DFT results

3C-CSi, N-on-C substitution complexed with C on the Si site, charge-state-specific ground-state geometry / DFT-r2SCAN (remark: not checked against measurements) / minimum principal component of the elastic dipole tensor for q = 0 (positive = expansive) -20.2 eV / intermediate principal elastic dipole component, charge 0 (sign convention: positive = expansive) -20.2 eV / largest principal value of the elastic dipole tensor in charge state 0 (positive for lattice expansion) 7.7 eV
α-quartz O2Si, Mg-on-Si substitution complexed with a B-on-Si substitution, charge-state-specific ground-state geometry / DFT-HSE06 (remark: the supercell may bias an open shell's anisotropy; not checked against measurements) / P_min (q = -2, EF at VBM), lowest principal value of the elastic dipole tensor Pij (P > 0 for expansion) -3.6 eV / elastic dipole tensor, middle principal component, q = -2, EF at VBM, positive if the defect expands the lattice 0.2 eV / maximum principal elastic dipole, charge -2, EF − E_VBM = 0 (positive for expansion) 6.5 eV
wurtzite AlN, Hf-on-Al substitution complexed with a Be-on-Al substitution, charge-state-specific ground-state geometry / DFT-HSE06 (remark: not checked against measurements) / P_min (q = +1, EF at VBM), lowest principal value of the elastic dipole tensor Pij (P > 0 for expansion) 5.1 eV / elastic dipole tensor, middle principal component, q = +1, EF at VBM, positive if the defect expands the lattice 5.5 eV / maximum principal elastic dipole, charge +1, EF − E_VBM = 0 (positive for expansion) 12.9 eV
alpha-Al2O3 (R-3c, no. 167), Zr-on-Al substitution complexed with a Zn-on-Al substitution, charge-state-specific ground-state geometry / DD-r2SCAN (remark: the supercell may bias an open shell's anisotropy; not checked against measurements) / P_min (q = -1, EF at VBM), lowest principal value of the elastic dipole tensor Pij (P > 0 for expansion) 22.1 eV / elastic dipole tensor, middle principal component, q = -1, EF at VBM, positive if the defect expands the lattice 33.5 eV / maximum principal elastic dipole, charge -1, EF − E_VBM = 0 (positive for expansion) 37.6 eV
alpha-quartz GeO2 (P3121, no. 152), Sn interstitial defect, in the most stable geometry along its diffusion pathway / DFT-PBEsol (remark: depends on the cell's size; a rival form or path lies close; not checked against measurements) / P_min (q = +4, EF at VBM), lowest principal value of the elastic dipole tensor Pij (P > 0 for expansion) -7.5 eV / elastic dipole tensor, middle principal component, q = +4, EF at VBM, positive if the defect expands the lattice -2.9 eV / maximum principal elastic dipole, charge +4, EF − E_VBM = 0 (positive for expansion) 1.7 eV
HfO4Si (I41/amd, no. 141), La-on-Hf substitution complexed with a F-on-O substitution, charge-state-specific ground-state geometry / HSEsol (remark: the supercell may bias an open shell's anisotropy; not checked against measurements) / P_min (q = +1, EF at VBM), lowest principal value of the elastic dipole tensor Pij (P > 0 for expansion) 22.1 eV / elastic dipole tensor, middle principal component, q = +1, EF at VBM, positive if the defect expands the lattice 27.7 eV / maximum principal elastic dipole, charge +1, EF − E_VBM = 0 (positive for expansion) 33.5 eV
wurtzite GaN (P63mc), As on N's site next to interstitial Li, in its lowest form at each charge / DFT-HSE06 (remark: not checked against measurements) / P_min (q = +1, EF at VBM), lowest principal value of the elastic dipole tensor Pij (P > 0 for expansion) 26.0 eV / elastic dipole tensor, middle principal component, q = +1, EF at VBM, positive if the defect expands the lattice 27.4 eV / maximum principal elastic dipole, charge +1, EF − E_VBM = 0 (positive for expansion) 28.3 eV
polar orthorhombic HfO2 (Pca21, no. 29), Ta-on-Hf substitution complexed with a La-on-Hf substitution, charge-state-specific ground-state geometry / DD-r2SCAN (remark: the supercell may bias an open shell's anisotropy; not checked against measurements) / P_min (q = -1, EF at VBM), lowest principal value of the elastic dipole tensor Pij (P > 0 for expansion) 14.8 eV / elastic dipole tensor, middle principal component, q = -1, EF at VBM, positive if the defect expands the lattice 17.3 eV / maximum principal elastic dipole, charge -1, EF − E_VBM = 0 (positive for expansion) 26.5 eV
diamond-cubic Ge (Fd-3m, no. 227), O interstitial defect complexed with a substitutional S dopant, charge-state-specific ground-state geometry / DFT-HSE06 / minimum principal component of the elastic dipole tensor for q = 0 (positive = expansive) -1.6 eV / intermediate principal elastic dipole component, charge 0 (sign convention: positive = expansive) 6.3 eV / largest principal value of the elastic dipole tensor in charge state 0 (positive for lattice expansion) 15.9 eV
diamond cubic Si (Fd-3m), Pt on Si's site next to Sn on Si's site, in its lowest form at each charge / DD-r2SCAN / P_min (q = -1, EF at VBM), lowest principal value of the elastic dipole tensor Pij (P > 0 for expansion) -2.2 eV / elastic dipole tensor, middle principal component, q = -1, EF at VBM, positive if the defect expands the lattice 6.0 eV / maximum principal elastic dipole, charge -1, EF − E_VBM = 0 (positive for expansion) 14.5 eV
cubic O3Y2, vanadium-on-Y substitution, charge-state-specific ground-state geometry / DFT-r2SCAN (remark: the supercell may bias an open shell's anisotropy; not checked against measurements) / P_min (q = +1, EF at VBM), lowest principal value of the elastic dipole tensor Pij (P > 0 for expansion) -14.5 eV / elastic dipole tensor, middle principal component, q = +1, EF at VBM, positive if the defect expands the lattice -13.1 eV / maximum principal elastic dipole, charge +1, EF − E_VBM = 0 (positive for expansion) -12.5 eV
zincblende GaP (F-43m, no. 216), Rh-on-Ga substitution, charge-state-specific ground-state geometry / DFT-HSE06 (remark: the spin is unsure; not checked against measurements) / minimum principal component of the elastic dipole tensor for q = 0 (positive = expansive) -8.5 eV / intermediate principal elastic dipole component, charge 0 (sign convention: positive = expansive) -7.9 eV / largest principal value of the elastic dipole tensor in charge state 0 (positive for lattice expansion) 6.1 eV
beta-Si3N4 (P63/m), C on N's site next to Mg on Si's site, in its lowest form at each charge / DFT-r2SCAN (remark: the pair may not be bound; the supercell may bias an open shell's anisotropy; not checked against measurements) / P_min (q = -2, EF at VBM), lowest principal value of the elastic dipole tensor Pij (P > 0 for expansion) 15.5 eV / elastic dipole tensor, middle principal component, q = -2, EF at VBM, positive if the defect expands the lattice 21.9 eV / maximum principal elastic dipole, charge -2, EF − E_VBM = 0 (positive for expansion) 27.8 eV
monoclinic ZrO2 (P21/c), Ti on Zr's site next to a vacancy of O, in its lowest form at each charge / DFT-r2SCAN (remark: the supercell may bias an open shell's anisotropy; not checked against measurements) / minimum principal component of the elastic dipole tensor for q = 0 (positive = expansive) -8.3 eV / intermediate principal elastic dipole component, charge 0 (sign convention: positive = expansive) -4.7 eV / largest principal value of the elastic dipole tensor in charge state 0 (positive for lattice expansion) -2.7 eV
cubic AsGa, Ga vacancy complexed with a Sn-on-Ga substitution, charge-state-specific ground-state geometry / DD-r2SCAN / minimum principal component of the elastic dipole tensor for q = 0 (positive = expansive) -2.8 eV / intermediate principal elastic dipole component, charge 0 (sign convention: positive = expansive) -1.9 eV / largest principal value of the elastic dipole tensor in charge state 0 (positive for lattice expansion) 2.6 eV
beta-Ga2O3, S-on-O substitution complexed with a N-on-O substitution, charge-state-specific ground-state geometry / DFT-r2SCAN (remark: not checked against measurements) / P_min (q = +1, EF at VBM), lowest principal value of the elastic dipole tensor Pij (P > 0 for expansion) 4.9 eV / elastic dipole tensor, middle principal component, q = +1, EF at VBM, positive if the defect expands the lattice 17.3 eV / maximum principal elastic dipole, charge +1, EF − E_VBM = 0 (positive for expansion) 17.7 eV
wurtzite OZn, N-on-O substitution complexed with an Al-on-Zn substitution, charge-state-specific ground-state geometry / DFT-HSE06 (remark: not checked against measurements) / minimum principal component of the elastic dipole tensor for q = 0 (positive = expansive) -3.4 eV / intermediate principal elastic dipole component, charge 0 (sign convention: positive = expansive) -3.2 eV / largest principal value of the elastic dipole tensor in charge state 0 (positive for lattice expansion) -3.0 eV
rutile O2Sn, Ag interstitial defect, in the most stable geometry along its diffusion pathway / DFT-r2SCAN (remark: the supercell may bias an open shell's anisotropy; not checked against measurements) / P_min (q = +2, EF at VBM), lowest principal value of the elastic dipole tensor Pij (P > 0 for expansion) 12.7 eV / elastic dipole tensor, middle principal component, q = +2, EF at VBM, positive if the defect expands the lattice 17.1 eV / maximum principal elastic dipole, charge +2, EF − E_VBM = 0 (positive for expansion) 22.3 eV
diamond (C), substitutional Sn dopant complexed with a substitutional Be dopant, charge-state-specific ground-state geometry / DFT-r2SCAN / P_min (q = +1, EF at VBM), lowest principal value of the elastic dipole tensor Pij (P > 0 for expansion) 23.3 eV / elastic dipole tensor, middle principal component, q = +1, EF at VBM, positive if the defect expands the lattice 51.1 eV / maximum principal elastic dipole, charge +1, EF − E_VBM = 0 (positive for expansion) 58.9 eV
sphalerite (SZn), Zn vacancy complexed with a Mg-on-Zn substitution, in the most stable geometry along its diffusion pathway / DFT-PBEsol (remark: a rival form or path lies close; not checked against measurements) / P_min (q = -2, EF at VBM), lowest principal value of the elastic dipole tensor Pij (P > 0 for expansion) -3.1 eV / elastic dipole tensor, middle principal component, q = -2, EF at VBM, positive if the defect expands the lattice -2.5 eV / maximum principal elastic dipole, charge -2, EF − E_VBM = 0 (positive for expansion) -2.3 eV
A-La2O3, N-on-O substitution complexed with an Al-on-La substitution, charge-state-specific ground-state geometry / DD-r2SCAN (remark: not checked against measurements) / P_min (q = -1, EF at VBM), lowest principal value of the elastic dipole tensor Pij (P > 0 for expansion) -7.4 eV / elastic dipole tensor, middle principal component, q = -1, EF at VBM, positive if the defect expands the lattice -7.1 eV / maximum principal elastic dipole, charge -1, EF − E_VBM = 0 (positive for expansion) 1.4 eV